Calculated properties

a-InGaZnO<sub>4</sub> cooled at a rate of 3 × 10¹² K/s, Zn atom (bonded to 4 O; 3.79 Å from the defect) at an O vacancy (charge +2; the missing O was bonded to 3 Ga; nearest metals Ga at 1.7 Å, Ga at 2.1 Å, Ga at 2.7 Å, Ga at 2.7 Å and In at 3.3 Å) by HSE06 on r²SCAN geometries (remark: such values missed their lab check; a learned potential made the glass; includes a lasting rearrangement of the glass) -> nuclear quadrupole coupling constant C_Q of ⁶⁷Zn 14.4 MHz
free pair of neutral strontium and bismuth atoms, lowest electronic state found, classical scattering by the repulsive part of the potential, by centre-of-mass energy by scalar-relativistic PBE0 (remark: not checked against measurements) -> momentum transfer cross-section σ<sub>mt</sub> at a collision energy of 100 eV 5.96 Å², momentum transfer cross-section σ<sub>mt</sub> at a collision energy of 300 eV 3.70 Å², momentum transfer cross-section σ<sub>mt</sub> at a collision energy of 1000 eV 2.07 Å², momentum transfer cross-section σ<sub>mt</sub> at a collision energy of 3000 eV 1.13 Å²